According to a test of r2SCAN+rVV10's magnetic order (no splitting calculated), monoclinic AgCuF₄ in P2₁/c, no. 14 has a mean altermagnetic spin-splitting energy calculated with the HSE06 hybrid functional of 0.000 eV.
According to a study of an altermagnet's splitting in HSE06 (with r2SCAN's k-mesh correction), orthorhombic CuFeSe₂ (copper iron selenide) in Fmm2, no. 42 (remark: from a coarse k-mesh) has a mean altermagnetic spin-splitting energy calculated with the HSE06 hybrid functional of 0.066 eV.
According to a test of r2SCAN+U+rVV10's magnetic order (no splitting calculated), hexagonal TlCoCl₃ (thallium cobalt trichloride) in P6₃/mmc, no. 194 has a mean altermagnetic spin-splitting energy calculated with the HSE06 hybrid functional of 0.000 eV.
According to a test of r2SCAN+U's magnetic order (no splitting calculated), monoclinic KMoF₄ in P2₁/c, no. 14 has a mean altermagnetic spin-splitting energy calculated with the HSE06 hybrid functional of 0.000 eV.
According to a study of an altermagnet's splitting in HSE06 (with r2SCAN+U's k-mesh correction), tetragonal Mg₄Co₂PtO₈ in I4/mmm, no. 139 (remark: from a coarse k-mesh) has a mean altermagnetic spin-splitting energy calculated with the HSE06 hybrid functional of 0.062 eV.
According to a test of r2SCAN+U+rVV10's magnetic order (no splitting calculated), orthorhombic FeCl₂ (ferrous chloride) in Cmc2₁, no. 36 has a mean altermagnetic spin-splitting energy calculated with the HSE06 hybrid functional of 0.000 eV.
At the a study of an altermagnet's splitting in HSE06 (with r2SCAN+U's k-mesh correction) level, monoclinic MnTeO₃ (manganese tellurite) in Cc, no. 9 shows a mean altermagnetic spin-splitting energy calculated with the HSE06 hybrid functional of 0.114 eV.
At the a study of an altermagnet's splitting in HSE06 (with r2SCAN+U+rVV10's k-mesh correction) level, Mn2BrCl3 in P21 shows a mean altermagnetic spin-splitting energy calculated with the HSE06 hybrid functional of 0.083 eV.